Task: estimate the r2SCAN+U result for the (01-12) face of rhombohedral MnTi3V2(PO4)6 in R3, rhombohedral (remark: may be polar).
Answer: E_surf 0.85 J m-2